1. HgCd2Cl6 (space group C2/m): r2SCAN+D4 smallest separation ΔE_min to the next band for near-edge hole states 0.01 eV, smallest principal effective mass of holes 1.25 m_e, highest hole effective mass in any crystal direction 12.9 m_e, splitting between the top two valence bands at the VBM 0.13 eV
2. BiAlTeO6 (space group P312): r2SCAN+D4 smallest separation ΔE_min to the next band for near-edge hole states 1.27 eV, smallest principal effective mass of holes 0.47 m_e, highest hole effective mass in any crystal direction 0.86 m_e, splitting between the top two valence bands at the VBM 1.48 eV